DFT results

ZnRuO4 (space group P2/c), O migration by the vacancy mechanism, charge: -2, path: the easiest that leads in all three directions; r²SCAN on a learned potential's paths; migration barrier E_m for 3D percolation: 1.54 eV
paramontroseite VO2 (space group Pnma), O vacancy (Vac_O) diffusion, ion charge: -2, path: the easiest that leads in all three directions; r²SCAN+U on a learned potential's paths; migration barrier E_m for 3D percolation: 1.81 eV
Cu2ZnGeTe4 (space group I-4), Cu migration by the interstitial mechanism, path: the easiest that leads in all three directions; r²SCAN+rVV10 on a learned potential's paths; migration barrier E_m for 3D percolation: 0.20 eV
CaC2-type YC2, Y vacancy (V_Y) diffusion, path: the easiest that leads in all three directions; r²SCAN on a learned potential's paths; migration barrier E_m for 3D percolation: 3.96 eV
Ca3Pd3Ge (space group Cmcm), Ca vacancy (V_Ca) diffusion, path: the easiest that leads in all three directions; r²SCAN on a learned potential's paths; migration barrier E_m for 3D percolation: 0.77 eV
Mg2Mo3O8 (space group P63mc), Mg migration by the vacancy mechanism, charge: 2, path: the easiest that leads in all three directions; r²SCAN+U on a learned potential's paths; migration barrier E_m for 3D percolation: 2.34 eV
ordered Hf0.25Zr0.75O2 (space group P-1), O vacancy (V_O) diffusion, ion charge: -2, path: the easiest that leads in all three directions; r²SCAN on a learned potential's paths; migration barrier E_m for 3D percolation: 0.96 eV
epsilon1-Cu3Ge (space group Pmmn), Cu vacancy (V_Cu) diffusion, path: the easiest that leads in all three directions; r²SCAN on a learned potential's paths; migration barrier E_m for 3D percolation: 0.54 eV